{"compound": "orthorhombic Ta3N5 (tantalum(V) nitride)", "space_group": "No. 63", "system": "Al_Ta, on the 8f site with 6 N neighbours at a mean 2.09 Å", "method": "hybrid DFT (HSE06)", "d_min(Al–N), q = +2 [Å]": 1.89, "off-center distance of the Al dopant, charge state +2 [Å]": 0.61, "d_min(Al–N), q = -2 [Å]": 1.93, "off-center distance of the Al dopant, charge state -2 [Å]": 0.02}